compound & symmetry & theory & remark & result \\
\hline
NiCoZrMg & No. 216 & r2SCAN meta-GGA & - & average volume per atom 15.1 A^3/atom \\
In$_4$Pd$_2$Rh & No. 139 & r2SCAN meta-GGA & - & bulk modulus 121 GPa \\
NiFeZr$_6$ & No. 38 & r2SCAN meta-GGA & - & average QTAIM charge of Zr 0.63 e; average QTAIM charge of Fe -1.86 e; average QTAIM charge of Ni -1.91 e \\
C$_6$H$_6$S$_6$ & No. 14 & r²SCAN+rVV10 & - & average QTAIM charge of C -0.19 e; average QTAIM charge of H 0.11 e; average QTAIM charge of S 0.08 e \\
Au$_4$Mg$_2$LaCa & No. 123 & r2SCAN meta-GGA & elastically unstable & volumetric mass density 9.62 g/cm³ \\
Bi25FeO39 & P1 & r²SCAN+U & - & Fe-site μ$_{spin}$ magnitude (incl. SOC) 3.75 Bohr magnetons; net spin magnetisation including spin-orbit coupling 4.99 μB per formula unit \\
Ir$_2$PrB$_2$ & No. 70 & r2SCAN meta-GGA & - & NN Ir–B separation 2.09 Å; NN Pr–B separation 3.03 Å \\
KLi3Ni4F12 & Im-3 & r²SCAN+U & - & net magnetic moment μ 0.00 μB/atom \\